Computed values

optPBE-vdW run on LiCrBr₄, neutral antisite Cr on the Li sublattice in a sheet, calculated in a cell of 36 atoms finished: WF = 5.4 eV
MGGAC run on WMo₂S₅Te (No. 8), nanosheet, 2 ML (remark: doubtful) finished: valence band maximum below the vacuum level = 4.7 eV